Simulation summary

Within r2SCAN+rVV10//rev-vdW-DF2, the reaction Ni(cyclo[CCHCHCHCH])(Cp)* → Ni(Cp)* + cyclo[CCHCHCHCH]* on Al/Ni-terminated NiAl(110) (remark: this method puts whole depositions too far uphill) is found to have a ΔrE for separately adsorbed species of -0.05 eV.

CO₂* dissociation to CO* + O* over O-precovered (12.1 nm⁻²), Si-terminated tetragonal MoSi₂(112) (1.24 nm² cell) was studied in harmonic transition-state theory on RPBE//rev-vdW-DF2 (remark: the layer has a lower arrangement that the search missed; the barrier may be too high, as the path starts above the reactants' lowest state; the surface itself rearranges; the layer rearranges into a higher form than its reference, and a lower one may exist; may include a further rebuilding of the surface), where its log10 of the probability of reaction per impinging gas molecule at 300 °C, provided the layer does not block it equals -13.2.

Within DD-PBE0 on HSE06 geometries, the Va_Zn-Mg_Zn complex in IGZO (InGaZnO₄) in P2/m, no. 10 (Ga and Zn ordered in rows, charge -1, spin 1/2, about C1 symmetry, nucleus: Ga with 5 O at 1.87 to 2.15 Å, 1.89 Å from the atom with the most spin) (remark: this charge is never the stable one) is found to have a ⁶⁹Ga quadrupolar coupling constant CQ of -11.6 MHz and a net unpaired spin inside the atomic Voronoi polyhedron of -0.009 electrons.

Within DFT (PBEsol), a 5-atom Rh cluster on a free monolayer of MoS2, with one top S in 16 missing (lowest form found, unreacted with the surface) (remark: the same calculation in r2SCAN+rVV10 missed its lab check; each separated part has a vacancy of its own; rests on an intact structure that is metastable against reacting with the surface) is found to have a detachment energy of one atom to an isolated adatom of -0.74 eV.

The Hᵢ-C_Si complex in beta-silicon nitride (net spin 0 μB at charge +1 and 1 μB at charge 0) was studied in r2SCAN meta-GGA (remark: one charge is never the lowest (negative U); one vibration describes it poorly; such barriers missed their lab check, and real ones can be far lower), where its classical activation energy for electron capture at charge +1, from the CC diagram equals 2.48 eV, its Marcus-theory energy barrier to electron capture, initial charge +1 equals 0.59 eV, its classical hole capture barrier at charge 0 from the configuration coordinate diagram equals 0.66 eV and its Eb (Marcus), hole capture, q = 0 equals 0.33 eV.

gaseous Cu(OMe)2⁻ (anion of: dimethoxocopper) was studied in ωB97M-V//ωB97X-D3(BJ), where its ground state multiplicity M equals 1.

the surface reaction RuO(C₆H₆)_ads → Ru(C₆H₆)_ads + O_ads on single-crystal Ru(101̄1) was studied in non-spin-polarized r2SCAN+rVV10//rev-vdW-DF2 (remark: the same calculation in rev-vdW-DF2 missed its lab check; these minima needn't be the lowest), where its forward reaction barrier relative to the local minimum directly before the TS equals 0.378 eV and its reverse barrier height measured from the first local minimum past the saddle point equals 0.185 eV.

Within r2SCAN meta-GGA, the 90° (1 0 3̄)/(5̄ 3 6) asymmetric grain boundary in Os₂Al₃-type Ru₂Al₃ (remark: not checked against measurements) is found to have a γGB of 1.67 J/m2.